orthorhombic Ba2HOBr [Cmme, no. 67] by r2SCAN+rVV10 → DOS effective mass m_d* of the conduction band 1.2 m0, conduction band effective density of states N_c at 300 K 3.3e+19 cm^-3, energy difference between the first and second conduction bands 0.00 eV, effective mass of a hole (m*_h) 2.6 m0, m*_DOS,h 7.0 m0, valence-band effective DOS at 300 K 4.6e+20 cm^-3
Tl3ThF7 [Cm] by r2SCAN shifted to the HSE06 gap → E_onset (direct absorption, α = 1/μm) 5.40 eV, computed absorption onset relative to the band gap 0.22 eV, E_onset (direct absorption, α = 10/μm) 5.48 eV, direct contribution to the absorption coefficient at 589 nm 0.00 per μm, theoretical maximum power conversion efficiency of a 0.5 μm thick solar cell from direct absorption 0.0 %
monoclinic RbInSnAs2 [C2/m, no. 12] by DFT-HSE06 → computed band-gap energy 0.45 eV
La3Rh4In7 [C2/m] by DFT-r2SCAN → R at λ = 450 nm 50 %, R at λ = 550 nm 56 %, R at λ = 633 nm 60 %, R at λ = 650 nm 60 %